Co$_{2}$Na$_{5}$S$_{4}$Br (I4mm, no. 107) by HSE06 => computed minimum vertical gap between the valence and conduction bands 3.70 eV
YNaK$_{2}$Cl$_{6}$ (P2$_{1}$/c, no. 14) by HSE06 => computed minimum vertical gap between the valence and conduction bands 6.86 eV, computed E$_{g}$ (with SOC) 6.84 eV
InYS$_{3}$ (R-3, no. 148) by HSE06 => computed minimum vertical gap between the valence and conduction bands 2.94 eV, computed E$_{g}$ (with SOC) 2.80 eV
KScMo2O8 (P-3m1) by GW (G0W0 from r²SCAN) => computed minimum vertical gap between the valence and conduction bands 6.35 eV, QP weight at the VBM 0.75, Z factor at the conduction band edge 0.79, computed E$_{g}$ (with SOC) 6.33 eV, computed lowest direct energy gap with spin–orbit effects 6.33 eV
AmCrSrRaO$_{6}$ (C2/c, no. 15) by r²SCAN+U => computed minimum vertical gap between the valence and conduction bands 0.95 eV, computed E$_{g}$ (with SOC) 0.77 eV
TlMn(CO3)2 (P-1) by HSE06 => computed minimum vertical gap between the valence and conduction bands 2.69 eV, computed E$_{g}$ (with SOC) 2.69 eV
Cs$_{4}$PoO$_{5}$ (I4, no. 79) by HSE06 => computed minimum vertical gap between the valence and conduction bands 2.74 eV, computed E$_{g}$ (with SOC) 2.77 eV, computed lowest direct energy gap with spin–orbit effects 2.77 eV
Ta$_{2}$EuRaO$_{7}$ (Immm, no. 71) by HSE06 => computed minimum vertical gap between the valence and conduction bands 0.44 eV
BaP$_{4}$O$_{11}$ (P2$_{1}$/c, no. 14) by r2SCAN => computed minimum vertical gap between the valence and conduction bands 6.10 eV
Tl$_{5}$IF$_{4}$ (C2/m, no. 12) by r²SCAN+rVV10 => computed minimum vertical gap between the valence and conduction bands 2.03 eV, computed E$_{g}$ (with SOC) 1.68 eV
C$_{32}$H$_{30}$S$_{2}$ (P-1, no. 2) by HSE06 => computed minimum vertical gap between the valence and conduction bands 2.84 eV, computed E$_{g}$ (with SOC) 2.82 eV
PbBa$_{5}$S$_{6}$ (C2/m, no. 12) by HSE06 => computed minimum vertical gap between the valence and conduction bands 3.27 eV, computed E$_{g}$ (with SOC) 3.04 eV, computed lowest direct energy gap with spin–orbit effects 3.25 eV
PuH$_{2}$Br (R-3m, no. 166) by HSE06 => computed minimum vertical gap between the valence and conduction bands 3.22 eV
Y2H4Se (R-3m) by HSE06 => computed minimum vertical gap between the valence and conduction bands 2.21 eV, computed E$_{g}$ (with SOC) 1.92 eV
PaOCl (C2/m) by HSE06 => computed minimum vertical gap between the valence and conduction bands 1.25 eV
GdIn3S6 (P21/m) by HSE06 => computed minimum vertical gap between the valence and conduction bands 2.11 eV
TcCsF$_{5}$ (Pmc2$_{1}$, no. 26) by HSE06 => computed minimum vertical gap between the valence and conduction bands 4.23 eV
C4H10Bi (P21/c) by r²SCAN+rVV10 => computed minimum vertical gap between the valence and conduction bands 2.74 eV, computed E$_{g}$ (with SOC) 2.46 eV
scheelite-type WEuO$_{4}$ by HSE06 => computed minimum vertical gap between the valence and conduction bands 1.67 eV
Cm$_{4}$VO$_{4}$Se$_{4}$ (C2/m, no. 12) by HSE06 => computed minimum vertical gap between the valence and conduction bands 1.84 eV, computed E$_{g}$ (with SOC) 1.74 eV
InCoRbF$_{6}$ (C2/c, no. 15) by HSE06 => computed minimum vertical gap between the valence and conduction bands 3.62 eV
AcAg2BS4 (I222) by HSE06 => computed minimum vertical gap between the valence and conduction bands 1.53 eV, computed E$_{g}$ (with SOC) 1.54 eV, computed lowest direct energy gap with spin–orbit effects 1.54 eV
TbLi$_{2}$SbSe$_{4}$ (P2/m, no. 10) by HSE06 (remark: 4f levels left out) => computed minimum vertical gap between the valence and conduction bands 2.06 eV, computed E$_{g}$ (with SOC) 1.52 eV, computed lowest direct energy gap with spin–orbit effects 1.99 eV
darapskite (Na$_{3}$(NO$_{3}$)(SO$_{4}$)·H$_{2}$O) by HSE06 => computed minimum vertical gap between the valence and conduction bands 5.21 eV, computed E$_{g}$ (with SOC) 5.18 eV
NaScCrCl6 (C2/c) by HSE06 => computed minimum vertical gap between the valence and conduction bands 3.18 eV
C11H18Cl3N3O3 (Pc) by HSE06 => computed minimum vertical gap between the valence and conduction bands 5.75 eV, computed E$_{g}$ (with SOC) 5.75 eV
MoTaO$_{4}$ (I4$_{1}$md, no. 109) by HSE06 => computed minimum vertical gap between the valence and conduction bands 1.08 eV
ZnSrKF$_{6}$ (Imma, no. 74) by HSE06 => computed minimum vertical gap between the valence and conduction bands 2.04 eV
NbOCl3 (P42/mnm) by r²SCAN+rVV10 => computed minimum vertical gap between the valence and conduction bands 2.81 eV
K$_{6}$IBr$_{3}$Cl$_{2}$ (C2/m, no. 12) by HSE06 => computed minimum vertical gap between the valence and conduction bands 5.39 eV, computed E$_{g}$ (with SOC) 5.17 eV, computed lowest direct energy gap with spin–orbit effects 5.17 eV
TaAc$_{2}$NaS$_{6}$ (R-3, no. 148) by HSE06 => computed minimum vertical gap between the valence and conduction bands 1.92 eV, computed E$_{g}$ (with SOC) 1.86 eV, computed lowest direct energy gap with spin–orbit effects 1.90 eV
NpY$_{6}$O$_{12}$ (R-3, no. 148) by HSE06 => computed minimum vertical gap between the valence and conduction bands 3.92 eV